Calculations on H2* → 2 H* on Br-precovered Mo(110) (3.6 Br/nm²) (1.12 nm² cell) with rev-vdW-DF2 yield a H-H distance in the transition state (breaking bond) of 1.12 Å, a magnitude of the transition state's imaginary frequency (rigid slab) of 913 cm-1, a net Bader charge on the adsorbate in the transition state of -0.35 e and a zero-point correction to the forward barrier of -0.09 eV.